First-principles data

Formula  Case  Theory  Remark  Segregation energy from the same sort of site in bulk NiSi (negative if bound) at the most stable site [eV]
MnP-type NiSi (011) twin boundary with Ti in place of Ni  with 1.51 solute atoms per square nanometre  PBEsol  not checked against measurements  -0.33